Within transition-state theory on r2SCAN+rVV10, the reaction [C4H10N]* + MoO2Cl2 → Cl* + [C4H10N]MoO2Cl* at a full inhibitor layer of butylamine (bound by BuNH2 → C4H10N* + ½ H2; 5.6 per nm²), less one molecule per cell, on clean (100)-oriented TiN surface (1.78 nm² cell, gas at 10 Pa) (remark: not checked against measurements; from a constrained structure, not a true saddle; in the adsorbed product the ligand only bridges to the surface; no saddle was found; the product can fall back, so it assumes a further step that takes 1 s; the separated products may be too high; with estimated vibrations) is found to have a common logarithm of the net per-site reaction rate in s⁻¹ at 250 °C, competition from other reactions ignored of -1.3, a common logarithm of the net per-site reaction rate in s⁻¹ at 400 °C, competition from other reactions ignored of -1.0 and a common logarithm of the net per-site reaction rate in s⁻¹ at 550 °C, competition from other reactions ignored of -0.8.

Within transition-state theory on optB88-vdW//r2SCAN+rVV10, the reaction Hf(MeCp)2Me2 → C14H19Hf* + H* (by C-H scission; Hf(MeCp)2Me2 = dimethylbis(methylcyclopentadienyl)hafnium) at a full inhibitor layer of butanethiol (bound by BuSH → C4H9S* + ½ H2; 6.1 per nm²) on clean Cu(111) surface (1.48 nm² cell, gas at 10 Pa) (remark: not checked against measurements; a surface atom is drawn up, over an unknown barrier; from a constrained structure, not a true saddle; the final products' energy is unknown; with estimated vibrations) is found to have a common logarithm of the net per-site reaction rate in s⁻¹ at 150 °C, competition from other reactions ignored of -36.3, a common logarithm of the net per-site reaction rate in s⁻¹ at 250 °C, competition from other reactions ignored of -29.5 and a common logarithm of the net per-site reaction rate in s⁻¹ at 350 °C, competition from other reactions ignored of -24.8.

The reaction Mo(MeCp)(CO)2(NO) → Mo(MeCp)(CO)(NO)* + CO (Mo(MeCp)(CO)2(NO) = dicarbonyl(methylcyclopentadienyl)(nitrosyl)molybdenum) at a full inhibitor layer of (dimethylamino)trimethylsilane (bound by SiMe3(NMe2) + H* → SiC3H9* + C2H7N; 2.8 per nm²), less one molecule per cell, on a-SiO2 (4.1 OH/nm²) (1.45 nm² cell, gas at 10 Pa) was studied in transition-state theory on rev-vdW-DF2//r2SCAN+rVV10 (remark: not checked against measurements; an unconfirmed saddle; one patch of a glass that a learned potential made; the slab has a lower form; with estimated vibrations), where its common logarithm of the net per-site reaction rate in s⁻¹ at 150 °C, competition from other reactions ignored equals -17.1, its common logarithm of the net per-site reaction rate in s⁻¹ at 250 °C, competition from other reactions ignored equals -14.2 and its common logarithm of the net per-site reaction rate in s⁻¹ at 350 °C, competition from other reactions ignored equals -12.2.

The reaction InCp → In* + C5H5* (InCp = (cyclopentadienyl)indium) on amorphous HfO2 with 6.7 OH per nm² (1.19 nm² cell, gas at 10 Pa) was studied in transition-state theory on rev-vdW-DF2//r2SCAN+rVV10 (remark: this method missed its lab check on sticking probabilities; one patch of a glass that a learned potential made; the product can fall back, so it assumes a further step that takes 1 s; with estimated vibrations), where its common logarithm of the net per-site reaction rate in s⁻¹ at 150 °C, competition from other reactions ignored equals -10.9, its common logarithm of the net per-site reaction rate in s⁻¹ at 250 °C, competition from other reactions ignored equals -11.3, its common logarithm of the net per-site reaction rate in s⁻¹ at 350 °C, competition from other reactions ignored equals -11.6 and its common logarithm of the net per-site reaction rate in s⁻¹ at 450 °C, competition from other reactions ignored equals -11.8.

Within transition-state theory on r2SCAN+rVV10, the reaction N-H* + HfCl4 → N-HfCl3* + HCl on Si(100)-(2×1), with one NH2 and one H on each dimer, and every NH2 on the same side of the row (1.18 nm² cell, gas at 10 Pa) (remark: this method missed its lab check on sticking probabilities; the adsorbed by-product has given its proton to another atom; with estimated vibrations) is found to have a common logarithm of the net per-site reaction rate in s⁻¹ at 150 °C, competition from other reactions ignored of -9.0, a common logarithm of the net per-site reaction rate in s⁻¹ at 250 °C, competition from other reactions ignored of -4.2, a common logarithm of the net per-site reaction rate in s⁻¹ at 350 °C, competition from other reactions ignored of -1.7 and a common logarithm of the net per-site reaction rate in s⁻¹ at 450 °C, competition from other reactions ignored of -1.1.

Within transition-state theory on r2SCAN+rVV10, the reaction [C2H5O]* + Mo(cht)(CO)3 → [C2H5O]Mo(cht)(CO)2* + CO (Mo(cht)(CO)3 = tricarbonyl(cycloheptatriene)molybdenum) at a full inhibitor layer of ethanol (bound by EtOH → C2H5O* + ½ H2; 6.7 per nm²) on bare W(110) (1.48 nm² cell, gas at 10 Pa) (remark: not checked against measurements; from a constrained structure, not a true saddle; the final products' energy is unknown; with estimated vibrations) is found to have a common logarithm of the net per-site reaction rate in s⁻¹ at 150 °C, competition from other reactions ignored of -50.7, a common logarithm of the net per-site reaction rate in s⁻¹ at 250 °C, competition from other reactions ignored of -41.9 and a common logarithm of the net per-site reaction rate in s⁻¹ at 350 °C, competition from other reactions ignored of -35.9.

Within transition-state theory on rev-vdW-DF2//r2SCAN+rVV10, the reaction HfCl4 → HfCl3* + Cl* at a full inhibitor layer of (dimethylamino)trimethylsilane (bound by SiMe3(NMe2) → SiC4H12N* + CH3*; 1.1 per nm²) on bare W-terminated WC(0001) (0.88 nm² cell, gas at 10 Pa) (remark: not checked against measurements; the product can fall back, so it assumes a further step that takes 1 s; with estimated vibrations) is found to have a common logarithm of the net per-site reaction rate in s⁻¹ at 150 °C, competition from other reactions ignored of -0.7, a common logarithm of the net per-site reaction rate in s⁻¹ at 250 °C, competition from other reactions ignored of -0.6 and a common logarithm of the net per-site reaction rate in s⁻¹ at 350 °C, competition from other reactions ignored of -0.8.

The reaction [C4H9O3P]H* + HfCl4 → [C4H9O3P]HfCl3* + HCl at a full inhibitor layer of butylphosphonic acid (bound by BuPO3H2 + OH* → PC4H10O3* + H2O; 1.4 per nm²), less one molecule per cell, on W native oxide, modeled as a-WO3 with 4.1 OH/nm² (1.46 nm² cell, gas at 10 Pa) was studied in transition-state theory on ωB97M-V//r2SCAN+rVV10 (remark: not checked against measurements; one patch of a glass that a learned potential made; with estimated vibrations), where its common logarithm of the net per-site reaction rate in s⁻¹ at 150 °C, competition from other reactions ignored equals 4.2, its common logarithm of the net per-site reaction rate in s⁻¹ at 250 °C, competition from other reactions ignored equals 4.1 and its common logarithm of the net per-site reaction rate in s⁻¹ at 350 °C, competition from other reactions ignored equals 4.1.

Within transition-state theory on r2SCAN+rVV10, the reaction Ru(EtCp)2 → C14H17Ru* + H* (by C-H scission, and then H2O leaves to the gas; Ru(EtCp)2 = bis(ethylcyclopentadienyl)ruthenium) at a full inhibitor layer of 3-hexyne (bound by hexyne + H* → C6H11*; 2.8 per nm²) on Cu2O(100) with 5.6 bridging OH per nm² (a model of copper's native oxide) (1.43 nm² cell, gas at 10 Pa) (remark: not checked against measurements; from a constrained structure, not a true saddle; the highest top is that of the by-product's leaving; with estimated vibrations) is found to have a common logarithm of the net per-site reaction rate in s⁻¹ at 150 °C, competition from other reactions ignored of -21.0, a common logarithm of the net per-site reaction rate in s⁻¹ at 250 °C, competition from other reactions ignored of -17.0 and a common logarithm of the net per-site reaction rate in s⁻¹ at 350 °C, competition from other reactions ignored of -14.3.

Within transition-state theory on HSE06-D3(BJ)//r2SCAN+rVV10, the reaction O-[C4H12NSi]* + MoCl5 → O-MoCl4* + [C4H12NSi]Cl at a full inhibitor layer of bis(dimethylamino)dimethylsilane (bound by SiMe2(NMe2)2 + H* → SiC4H12N* + C2H7N; 1.8 per nm²) on a-Al2O3 (7.2 OH/nm²) (1.11 nm² cell, gas at 10 Pa) (remark: not checked against measurements; an unconfirmed saddle; one patch of a glass that a learned potential made; other bonds change too; the slab has a lower form; with estimated vibrations) is found to have a common logarithm of the net per-site reaction rate in s⁻¹ at 250 °C, competition from other reactions ignored of -3.8, a common logarithm of the net per-site reaction rate in s⁻¹ at 400 °C, competition from other reactions ignored of -3.3 and a common logarithm of the net per-site reaction rate in s⁻¹ at 550 °C, competition from other reactions ignored of -2.9.

The reaction HfCp(OMe)3 → Hf(OMe)3* + C5H5* (HfCp(OMe)3 = (cyclopentadienyl)trimethoxohafnium) on disordered RuO2 layer on Ru(0001), with 3.8 OH per nm² (a model of ruthenium's native oxide) (1.57 nm² cell, gas at 10 Pa) was studied in transition-state theory on rev-vdW-DF2//r2SCAN+rVV10 (remark: this method missed its lab check on sticking probabilities; a lower path may exist; includes a change of the surface's moments; includes a rearrangement of the surface; its electronic state is in doubt; one patch of a glass that a learned potential made; the product can fall back, so it assumes a further step that takes 1 s; with estimated vibrations), where its common logarithm of the net per-site reaction rate in s⁻¹ at 150 °C, competition from other reactions ignored equals -5.5, its common logarithm of the net per-site reaction rate in s⁻¹ at 250 °C, competition from other reactions ignored equals -3.1, its common logarithm of the net per-site reaction rate in s⁻¹ at 350 °C, competition from other reactions ignored equals -4.2 and its common logarithm of the net per-site reaction rate in s⁻¹ at 450 °C, competition from other reactions ignored equals -6.2.

The reaction Ru(EtCp)2 → Ru(EtCp)* + EtCp* (Ru(EtCp)2 = bis(ethylcyclopentadienyl)ruthenium) at a full inhibitor layer of aniline (bound by aniline + OH* → C6H6N* + H2O; 4.9 per nm²) on OH-terminated wurtzite ZnO(0001) with a bridging hydroxyl density of 5.6 nm⁻² (1.44 nm² cell, gas at 10 Pa) was studied in transition-state theory on optB88-vdW//r2SCAN+rVV10 (remark: not checked against measurements; from a constrained structure, not a true saddle; the final products' energy is unknown; the polar slab has an unscreened field; with estimated vibrations), where its common logarithm of the net per-site reaction rate in s⁻¹ at 150 °C, competition from other reactions ignored equals -104.6, its common logarithm of the net per-site reaction rate in s⁻¹ at 250 °C, competition from other reactions ignored equals -84.7 and its common logarithm of the net per-site reaction rate in s⁻¹ at 350 °C, competition from other reactions ignored equals -71.2.

Within transition-state theory on HSE06-D3(BJ)//r2SCAN+rVV10, the reaction C6H6N* + H* → aniline at a full inhibitor layer of aniline (bound by aniline + OH* → C6H6N* + H2O; 3.3 per nm²) on hydroxylated h-La2O3(0001) with 10.0 OH nm⁻² (1.20 nm² cell) (remark: r2SCAN+rVV10 missed its lab check on layers' densities and losses; other bonds change too; the loss may only thin the layer; the slab has a lower form; the surface has many forms, and lower ones may exist) is found to have a common logarithm of the net per-site reaction rate in s⁻¹ at 150 °C, competition from other reactions ignored of 0.0, a common logarithm of the net per-site reaction rate in s⁻¹ at 250 °C, competition from other reactions ignored of 3.5, a common logarithm of the net per-site reaction rate in s⁻¹ at 350 °C, competition from other reactions ignored of 5.8 and a common logarithm of the net per-site reaction rate in s⁻¹ at 450 °C, competition from other reactions ignored of 7.3.

Within transition-state theory on r2SCAN+rVV10, the reaction O-H* + HfCl4 → O-HfCl3* + HCl on GaN(0001), with OH on three in four of the top Ga atoms and H2O on the rest (1.05 nm² cell, gas at 10 Pa) (remark: this method missed its lab check on sticking probabilities; a lower path may exist; includes a surface proton's move; other bonds change too; the polar slab has an unscreened field; the slab has a lower form) is found to have a common logarithm of the net per-site reaction rate in s⁻¹ at 150 °C, competition from other reactions ignored of 4.2, a common logarithm of the net per-site reaction rate in s⁻¹ at 250 °C, competition from other reactions ignored of 4.1, a common logarithm of the net per-site reaction rate in s⁻¹ at 350 °C, competition from other reactions ignored of 4.1 and a common logarithm of the net per-site reaction rate in s⁻¹ at 450 °C, competition from other reactions ignored of 4.0.

The reaction CoCp(CO)2 → Co(CO)2* + C5H5* (CoCp(CO)2 = dicarbonyl(cyclopentadienyl)cobalt) at a full inhibitor layer of aniline (bound by aniline → C6H6N* + ½ H2; 2.0 per nm²), less one molecule per cell, on clean Co(0001) surface (1.47 nm² cell, gas at 10 Pa) was studied in transition-state theory on r2SCAN+rVV10 (remark: not checked against measurements; from a constrained structure, not a true saddle; other bonds change too; the product can fall back, so it assumes a further step that takes 1 s; with estimated vibrations), where its common logarithm of the net per-site reaction rate in s⁻¹ at 150 °C, competition from other reactions ignored equals -12.1, its common logarithm of the net per-site reaction rate in s⁻¹ at 250 °C, competition from other reactions ignored equals -9.7 and its common logarithm of the net per-site reaction rate in s⁻¹ at 350 °C, competition from other reactions ignored equals -8.1.

The reaction Hf(MeCp)2Me(OMe) → C14H19HfO* + H* (by C-H scission; Hf(MeCp)2Me(OMe) = methoxo(methyl)bis(methylcyclopentadienyl)hafnium) on clean Pt(111) surface (1.07 nm² cell, gas at 10 Pa) was studied in transition-state theory on r2SCAN+rVV10 (remark: this method missed its lab check on sticking probabilities; assumes that the H is carried off; its electronic state is in doubt; with estimated vibrations), where its common logarithm of the net per-site reaction rate in s⁻¹ at 150 °C, competition from other reactions ignored equals 4.0, its common logarithm of the net per-site reaction rate in s⁻¹ at 250 °C, competition from other reactions ignored equals 4.1, its common logarithm of the net per-site reaction rate in s⁻¹ at 350 °C, competition from other reactions ignored equals 4.0 and its common logarithm of the net per-site reaction rate in s⁻¹ at 450 °C, competition from other reactions ignored equals 4.0.